We ran r2SCAN meta-GGA on NaHg2O2I (P6_222) and found that its root mean square atomic displacement (Na, ∥ c, 298 K) is 0.143 Å, its root mean square atomic displacement (Na, ⊥ c, 298 K) is 0.165 Å, its root mean square atomic displacement (Hg, ∥ c, 298 K) is 0.149 Å, its root mean square atomic displacement (Hg, ⊥ c, 298 K) is 0.116 Å, its root mean square atomic displacement (O, ∥ c, 298 K) is 0.162 Å and its root mean square atomic displacement (O, ⊥ c, 298 K) is 0.118 Å.
When Ca4Ta2O9 (P21/c) is calculated with r2SCAN meta-GGA, the RMS atomic displacement (O, a axis, 298 K) is 0.088 Å, the square root of the b-axis mean-square displacement of O at 298 K is 0.084 Å and the root mean square atomic displacement (O, ∥ c, 298 K) is 0.089 Å.
We ran r2SCAN meta-GGA on Ag2P2O7 (C2/c) and found that its RMS atomic displacement (Ag, a axis, 298 K) is 0.084 Å, its square root of the b-axis mean-square displacement of Ag at 298 K is 0.122 Å, its root mean square atomic displacement (Ag, ∥ c, 298 K) is 0.102 Å, its RMS atomic displacement (P, a axis, 298 K) is 0.081 Å, its square root of the b-axis mean-square displacement of P at 298 K is 0.097 Å and its root mean square atomic displacement (P, ∥ c, 298 K) is 0.084 Å.
When Zn2SiO4 phase III is calculated with r2SCAN meta-GGA, the RMS atomic displacement (O, a axis, 298 K) is 0.094 Å, the square root of the b-axis mean-square displacement of O at 298 K is 0.088 Å and the root mean square atomic displacement (O, ∥ c, 298 K) is 0.091 Å.